V_O + H near the Si4O5N2/Si(001) interface (distance from interface 1 into the amorphous Si4O5N2: 0.6 Å) was studied in r²SCAN (remark: one site in one model; not checked against measurements), where its binding energy of H referenced to interstitial H (4.3 Å into the amorphous Si4O5N2), Fermi energy at the VBM of Si, positive = bound equals 1.83 eV, its E_bind(H) referenced to H interstitial 4.3 Å deep in a-Si4O5N2, E_F = (E_V + E_C)/2 of Si, positive for binding equals 2.09 eV and its E_B for H relative to H_i 4.3 Å into a-Si4O5N2 (E_F at Si CBM, E_B > 0 bound) equals 2.09 eV.